[r2SCAN+rVV10] PCl3 on unpassivated NiAl(110), coverage 1.08 × 10¹⁴ cm⁻², molecular state (remark: at best metastable, as a reacted form is lower in r2SCAN+rVV10): distortion energy of the surface on adsorption = 0.23 eV, E(adsorbate in adsorbed geometry) − E(relaxed free adsorbate) = 0.03 eV, interaction energy between the deformed adsorbate and the deformed surface = -1.57 eV, nonlocal vdW term of the adsorption energy = -0.39 eV, change in zero-point energy upon adsorption = 0.02 eV, highest normal-mode wavenumber of the adsorbate in the harmonic approximation = 482 cm-1
[RPBE//PBE0-D3(BJ)] gas-phase reaction WO2Br2 → WOBr2 + O (remark: not checked against measurements; a ground state's spin is unsure): reaction enthalpy ΔrH at T = 298 K = 689.8 kJ mol⁻¹
[r2SCAN-D4//PBE0-D3(BJ)] gas-phase reaction AlCl2(OEt) → AlCl2(OH) + C2H4 (remark: not checked against measurements): one-step enthalpic barrier at 298 K = 241.0 kJ mol⁻¹
[HSE06] ordered Hf0.5Zr0.5O2 (space group Pc, no. 7), (C_O + N_O) complex, ordered phase of the alloy, minimum-energy defect configuration at each q (remark: the supercell may bias an open shell's anisotropy; not checked against measurements): formation energy relative to the unstrained crystal at -1.5% hydrostatic volume strain, defect charge 0 = 70 meV, formation energy relative to the unstrained crystal at +1.5% hydrostatic volume strain, defect charge 0 = -72 meV, ΔE_form (-2% biaxial strain, (001) plane, q = 0) = 642 meV, ΔE_form (+2% biaxial strain, (001) plane, q = 0) = -603 meV, change in defect formation energy at -1% strain under uniaxial stress along [100], charge state 0 = 122 meV, change in defect formation energy at +1% strain under uniaxial stress along [100], charge state 0 = -122 meV
[LDA on r2SCAN+rVV10 geometries] La substituting for Hf at the 180° domain wall on (010) in ferroelectric orthorhombic (Pca2_1) HfO2, tetragonal mode in phase across the wall, in-register polar layers, -1 charge state, defect position (0, 0, 0) in nonpolar parent cell units, one defect every 106 Å² of wall, non-crossing wall motion (O within its cation tetrahedron) (remark: not checked against measurements; uncorrected for its images' field, which can attract the wall): energy barrier for the domain wall to step through the defect in the easier direction = 0.054 eV, Ea for the wall step through the defect, harder direction = 0.552 eV, overall energy barrier for the domain wall to pass the defect, easier direction = 0.645 eV, maximum cumulative energy rise as the domain wall passes the defect, harder direction = 0.891 eV
[scalar-relativistic PBE0] isolated neutral Ne–Cl atom pair, lowest-energy state found, with respect to the isolated atoms (remark: not checked against measurements): V(r = 0.4 Å) = 818.1 eV, V(r = 0.45 Å) = 622.9 eV, V(r = 0.5 Å) = 479.2 eV, V(r = 0.6 Å) = 270.8 eV, V(r = 0.7 Å) = 154.6 eV, V(r = 0.8 Å) = 91.72 eV
[HSE06 (partly with r2SCAN force constants) + T-matrix and Boltzmann transport] IGZO (space group R3m, no. 160), Sn_Zn, ordered cell, q = +2, no phonon-electron scattering, isotropic average (remark: the same calculation in r2SCAN missed its lab check on dopants that give free carriers; the defect's scattering is probably a little low; the real, disordered material conducts heat much less well): number density of defects degrading the 300 K lattice thermal conductivity by 10% = 6.9e+19 per cm³
[PBEsol + Boltzmann transport] I4/mmm Pt2Si(112) with one adsorbed H atom per cell, surface area per cell: 137 Å² (remark: the same calculation in r2SCAN missed its lab check on pure metals): 1 - p (0 for a specular surface) = 0.832, surface-scattering contribution to the resistivity–thickness product per surface, thick-film limit, averaged over current directions = 25.13 μΩ cm nm, excess resistivity × film thickness per surface, thick-film limit, for current flow along [11-1] = 21.24 μΩ cm nm, excess resistivity × film thickness per surface, thick-film limit, for current flow along [1-10] = 28.99 μΩ cm nm, diffuse-scattering cross-section of a single defect = 7.2 Å², increase in ρt over the clean surface, normalized to 1 defect per nm² = 2.16 μΩ cm nm